Computed values

RuFeP4 in P2/m, +2% (001) biaxial strain, out-of-plane dimension fixed | r2SCAN+rVV10 | electron effective mass m* 1.16 m_0